DFT results

Ag1 Au1 O4 Sr2 (space group C2/m), Ca incorporated on the Sr sublattice, substituted fraction x = 1/6 by DD-r2SCANH → computed maximum gap around the Fermi energy 2.897 eV, computed electronic gap between occupied and empty levels 2.897 eV